Calculated properties

As2S3 (No. 185) by r2SCAN+rVV10 => heat of formation -0.15 eV per atom [measured: As2S3 (phase not stated): formation enthalpy -20 kcal/mol (298 K)]
Zn2LiBS4 (No. 82) by HSE06 => calculated band gap 3.94 eV